Simulation summary

orthorhombic SnWO$_5$ in No. 38, +2% biaxial strain in the (010) plane, other dimensions held
functional: MACE-MPA-0 (machine-learned potential)
energy difference ΔE with respect to the unstrained lattice: 14.52 meV per atom
average in-plane stress (tensile positive): 7.460 GPa

AlN, +1.5% biaxial strain in the (0001) plane
functional: GGA-PBEsol
energy difference ΔE with respect to the unstrained lattice: 6.358 meV per atom
average in-plane stress (tensile positive): 6.347 GPa

HfWN2 in P-6, +1.5% biaxial strain in the (0001) plane
functional: PET-MAD-S 1.6 (machine-learned potential)
energy difference ΔE with respect to the unstrained lattice: 8.929 meV per atom
average in-plane stress (tensile positive): 8.271 GPa

B3 ZnO, -1.5% uniaxial strain along [111]
functional: PET-OMat-S (machine-learned potential)
energy difference ΔE with respect to the unstrained lattice: 1.393 meV per atom
uniaxial stress σ (positive in tension): -2.385 GPa